First-principles data

crystal & symmetry & case & functional & result & experiment \\
\hline
half-Heusler SnNiHf & - & Sb$_{\mathrm{Sn}}$ center, site fraction 1/8 & PBE & a-axis lattice constant 6.112 Å; average distance from the dopant site to its 4 nearest neighbors 2.630 Å; volume change per atom -0.122 % & - \\
(001)-oriented FeB-type LaSi surface & - & 11.9-Å-thick slab & LDA & vacuum work function 3.39 eV & - \\
SnAgSc & P-62m, No. 189 & Pb$_{\mathrm{Ag}}$ center, 11.1% Pb doping & r²SCAN+SOC & average DOS within approximately ±0.4 eV of the Fermi level 0.416 states/eV per atom & - \\
Ge2SiN4 & P21/m & (010) surface, 7.6 Å film & PBEsol & specific surface energy 2.36 J/m^2 & - \\
(001)-oriented tetragonal rutile VO$_{2}$ surface & - & 4.2-Å-thick slab & r2SCAN & CBM depth below vacuum 4.97 eV & - \\
Fe$_{3}$C & - & (100)-oriented slab, film thickness ~8 Å & r2SCAN & average DOS within approximately ±0.2 eV of the Fermi level 0.602 states/eV per atom; spin polarization near the Fermi level -51.10 %; highest spin moment of any atom 2.894 μ_B & - \\
CoMgO$_{2}$ & R-3m, No. 166 & - & PBEsol & a-axis lattice constant 2.940 Å; lattice parameter c 14.68 Å & - \\
NbTaN$_{2}$ & P-6, No. 174 & C$_{\mathrm{N}}$ center, 16.7% C doping & r2SCAN & average DOS within approximately ±0.4 eV of the Fermi level 0.125 states/eV per atom & - \\
CdMgNa$_{4}$Cl$_{8}$ & P2/m, No. 10 & - & PBEsol & density 2.697 g/cm^3; average nearest-neighbour interatomic distance 2.617 Å; a-axis lattice constant 6.936 Å; unit-cell edge length b 3.851 Å; lattice parameter c 11.81 Å; conventional-cell β 90.46 deg & - \\
(100)-oriented TiZrO$_{4}$ surface & Pmma, No. 51 & 9.7-Å-thick slab & HSE06 & CBM depth below vacuum 3.62 eV & - \\
CrSi2-type TaGe$_{2}$ & - & - & rev-vdW-DF2 & average DOS within approximately ±0.2 eV of the Fermi level 0.382 states/eV per atom & - \\
2H-SnS2 & P-3m1 & sheet, 1 layer & LDA & ionization potential (IP) 6.92 eV & SnS2 (P-3m1): ionisation energy = 6.44 eV (single crystal, 300 K, slight surface contamination, possible band bending, XPS) \\